| compound | system | method | remark | result |
|---|---|---|---|---|
| F incorporated interstitially just under the mixed Co–Si termination of CoSi₂(110) | F coverage 9.9 atoms/nm² (8 per cell), most weakly bound atom at its most stable subsurface site within 2.15 Å of the surface, the rest staying adsorbed | rev-vdW-DF2 | the layer reconstructs the surface, and other reconstructions may be lower | ν_min(F) (lowest of 3 modes, fixed host) 163 cm^-1; ν_mid(F) (middle of 3 modes, fixed host) 272 cm^-1; highest of the three F normal-mode frequencies in a rigid host 434 cm^-1 |
| transition state for F penetration into the Si-terminated TaSi₂(101̄2) surface | 9.8 F/nm² (10/cell), weakest-bound adatom, surface ↔ subsurface (≤ 2.15 Å deep), most stable site of each, rest on the surface | rev-vdW-DF2 | the layer reconstructs the surface, and other reconstructions may be lower; the saddle leads to a state with another adatom moved | ν⊥(F) (lower of two modes perpendicular to the path, fixed host) 229 cm^-1; higher of the two F vibrational frequencies perpendicular to the path (host atoms fixed) 533 cm^-1 |
| an extra F atom in amorphous Ru80P20 | in one cell, at the most stable site, with nearby atoms Ru 2.13, Ru 2.17, Ru 2.20, Ru 2.48, Ru 2.71 Å away | DFT-r2SCAN | a learned potential made the glass | fluorine vibrational wavenumber in the fixed host (lowest of three modes) 218 cm^-1; ν2 of F (fixed host, ν1 ≤ ν2 ≤ ν3) 294 cm^-1; highest of the three normal-mode frequencies of fluorine in a rigid host 351 cm^-1 |
| transition state for diffusion of F into the N-terminated ε-TaN(10-11) surface | F coverage 1.2 atoms/nm², between the most stable subsurface sites at depths of up to 2.15 Å and 2.15–4.3 Å | rev-vdW-DF2 | the saddle leads to a state with a displaced host atom | ν⊥(F) (lower of two modes perpendicular to the path, fixed host) 312 cm^-1; higher of the two F vibrational frequencies perpendicular to the path (host atoms fixed) 720 cm^-1 |
| transition state for F penetration into the Al-terminated Al₃Ti(110) surface | F coverage 1.4 atoms/nm², between the most stable subsurface sites at depths of up to 2.15 Å and 2.15–5 Å | rev-vdW-DF2 | - | ν⊥(F) (lower of two modes perpendicular to the path, fixed host) 217 cm^-1; higher of the two F vibrational frequencies perpendicular to the path (host atoms fixed) 355 cm^-1 |
| an extra F atom in amorphous Cu50Ta50 | in one cell, at the most stable site, with nearby atoms Ta 2.14, Ta 2.15, Ta 2.23, Ta 2.26 Å away | DFT-r2SCAN | a learned potential made the glass | fluorine vibrational wavenumber in the fixed host (lowest of three modes) 244 cm^-1; ν2 of F (fixed host, ν1 ≤ ν2 ≤ ν3) 295 cm^-1; highest of the three normal-mode frequencies of fluorine in a rigid host 444 cm^-1 |
| F adsorbed on Al/Ru-terminated RuAl(110) | 4 F* per cell, areal density 5.3 nm⁻², weakest-binding F at its minimum-energy site, other F* staying adsorbed | rev-vdW-DF2 | - | ν_min(F) (lowest of 3 modes, fixed host) 56 cm^-1; ν_mid(F) (middle of 3 modes, fixed host) 186 cm^-1; highest of the three F normal-mode frequencies in a rigid host 344 cm^-1 |